Mg12PtIn3 [No. 123], Sn dopant on an In site (Sn_In) (site 2 of 2), 1/6 substitution / SevenNet-l3i5 (machine-learned potential) / substitutional energy -0.18 eV
NbMnRh6 [No. 123], W dopant on a Nb site (W_Nb), 1/4 substitution / PBEsol / substitutional energy 0.78 eV
L12 TiAl3 [No. 221], Na dopant on a Ti site (Na_Ti), 1/8 substitution / MACE-MPA-0 (machine-learned potential) / substitutional energy 1.89 eV
Ba2CaPt7Al2 [No. 12], Ga dopant on an Al site (Ga_Al), 1/6 substitution / PET-MAD-S 1.6 (machine-learned potential) / substitutional energy 0.68 eV
Pt6AuGa [No. 123], Li dopant on an Au site (Li_Au), 1/4 substitution / r2SCAN / substitutional energy -1.82 eV
MgCd2STe2 [No. 156], vanadium dopant on a Cd site (next to 3 S and 1 Te), 1/8 substitution / r²SCAN+D3(BJ) / substitutional energy 0.74 eV
Y5Al3C4 [No. 127], P dopant on a C site (P_C) (next to 1 Al), 1/16 substitution / r²SCAN+SOC (remark: doubtful: it includes the strain energy of another functional's geometry) / substitutional energy -0.76 eV
Ag2HgSnS3Se [No. 8], O dopant on a S site (O_S) (site 1 of 2), 1/12 substitution / r2SCAN / substitutional energy -0.45 eV